Simulation summary

Within r2SCAN molecular dynamics, a PKA on the Al sublattice of AlAs (aluminum arsenide) (F-43m) (T = 0 K, N = 144 atoms, CN = 4 (As), PKA direction [0.27 -0.77 1], 48° off the PKA→As bond vector, impact parameter b = 1.0 Å to Al 3.9 Å ahead) (remark: not checked against measurements; from the kinematics of one head-on collision with a free atom) is found to have a minimum Xe ion energy to give the threshold recoil (for any lasting damage) of 18.4 eV and a minimum electron energy to give the threshold recoil (for any lasting damage) of 115 keV.